{"formula": "hexagonal GeSb2Te4", "sg": "R-3m", "case": "(0001) surface, ending in Te over Sb", "xc": "r2SCAN+rVV10", "cleavage energy per unit area [meV/Å²]": 19.9, "scalar surface stress ½ Tr f (positive if tensile) [N/m]": 0.2}
{"formula": "PuS2I2", "sg": "C2/m", "xc": "r2SCAN+rVV10", "exfoliation energy [meV/Å²]": 11.9, "energy of exfoliation [meV atom⁻¹]": 58, "exfoliation energy E_exf referenced to a more stable stacking sequence [meV/Å²]": 12.8}
{"formula": "Cs2Te2", "sg": "Pbam", "case": "Te vacancy, in the growth that favours it most", "xc": "r2SCAN+rVV10 with HSE06 band edges", "E_form at the VBM (q = 0) [eV]": 0.63, "E_form at the VBM (q = -1) [eV]": 2.04, "E_form at the VBM (q = -2) [eV]": 3.79}
{"formula": "PdGeS3", "sg": "C2/m", "case": "N dopant on a S site, site 4i at 0.13 0 0.97", "xc": "r2SCAN+rVV10 with HSE06 band edges", "number of unpaired electrons (q = 0)": 1, "number of unpaired electrons (q = -1)": 0.00}